Simulation summary

Ga2Al5P5As2 in Cm, Cd substituting for Ga (next to 3 As and 1 P), 25% Cd by DFT-HSE06 -> calculated largest gap near E_F 1.499 eV, calculated highest occupied to lowest unoccupied eigenvalue gap 0.000 eV
trigonal HfZrSSe3 in P-3m1, no. 164, bismuth on the hafnium site, 1 of 8 replaced by r²SCAN+D3(BJ) (remark: doubtful) -> calculated largest gap near E_F 0.512 eV
tetragonal Rb2ZrBr6 in I4/m, no. 87, potassium on the rubidium site, 1 of 8 replaced by r²SCAN+D3(BJ) -> calculated largest gap near E_F 3.136 eV, calculated highest occupied to lowest unoccupied eigenvalue gap 3.136 eV
Pt2SSe in P-4m2, neutral Pt vacancy, 32-atom cell by CAM-B3LYP (remark: doubtful) -> calculated largest gap near E_F 2.347 eV